Computed values

transition-state theory on rev-vdW-DF2//r2SCAN+rVV10 gives the reaction [C4H9S]* + Ru(tmm)(CO)3 → [C4H9S]Ru(tmm)(CO)2* + CO (Ru(tmm)(CO)3 = tricarbonyl(trimethylenemethane)ruthenium) at a full inhibitor layer of butanethiol (bound by BuSH → C4H9S* + ½ H2; 6.1 per nm²), less one molecule per cell, on pristine W(110) (1.48 nm² cell, gas at 10 Pa) (remark: not checked against measurements; from a constrained structure, not a true saddle; the reference layer relaxed to a lower form; the separated products may be too high; the top may be a constrained point on the way into the layer; with estimated vibrations) a log₁₀ of the net reaction rate per surface site (s⁻¹) at 150 °C, side reactions ignored of -26.9, a log₁₀ of the net reaction rate per surface site (s⁻¹) at 250 °C, side reactions ignored of -22.1 and a log₁₀ of the net reaction rate per surface site (s⁻¹) at 350 °C, side reactions ignored of -18.8.
transition-state theory on ωB97M-V//r2SCAN+rVV10 predicts that the reaction O-[C3H9Si]* + TiI4 → O-TiI3* + [C3H9Si]I at a full inhibitor layer of (dimethylamino)trimethylsilane (bound by SiMe3(NMe2) + H* → SiC3H9* + C2H7N; 2.8 per nm²) on a-SiO2 slab with 4.1 surface OH per nm² (1.45 nm² cell, gas at 10 Pa) (remark: not checked against measurements; one patch of a glass that a learned potential made; the slab has a lower form; with estimated vibrations) has a log₁₀ of the net reaction rate per surface site (s⁻¹) at 250 °C, side reactions ignored of -18.1, a log₁₀ of the net reaction rate per surface site (s⁻¹) at 400 °C, side reactions ignored of -14.6 and a log₁₀ of the net reaction rate per surface site (s⁻¹) at 550 °C, side reactions ignored of -12.3.
transition-state theory on r2SCAN+rVV10 predicts that the reaction O-H* + Hf(OtBu)4 → O-Hf(OtBu)3* + tBuOH (Hf(OtBu)4 = tetrakis(tert-butoxo)hafnium) on NH2/OH/NH-terminated amorphous Si2N2O (1.7, 3.4 and 3.4 groups/nm², respectively) (1.18 nm² cell, gas at 10 Pa) (remark: this method missed its lab check on sticking probabilities; a lower, reacted state exists; crowded by its periodic images; its edge-sharing tetrahedra may be unusually reactive; one patch of a glass that a learned potential made; the slab has a lower form) has a log₁₀ of the net reaction rate per surface site (s⁻¹) at 150 °C, side reactions ignored of 4.1, a log₁₀ of the net reaction rate per surface site (s⁻¹) at 250 °C, side reactions ignored of 3.3, a log₁₀ of the net reaction rate per surface site (s⁻¹) at 350 °C, side reactions ignored of 1.9 and a log₁₀ of the net reaction rate per surface site (s⁻¹) at 450 °C, side reactions ignored of 0.8.
rev-vdW-DF2//r2SCAN+rVV10 gives the reaction [C6H5N]H* + Si2Cl6 → [C6H5N]Si(SiCl3)Cl2* + HCl at a full inhibitor layer of aniline (bound by aniline → C6H6N* + ½ H2; 4.5 per nm²), less one molecule per cell, on bare TiN(100) (1.78 nm² cell) (remark: not checked against measurements; from a constrained structure, not a true saddle) a saddle-point energy relative to the isolated reactants of 1.09 eV and an energy barrier with respect to the adsorbed state of 1.58 eV.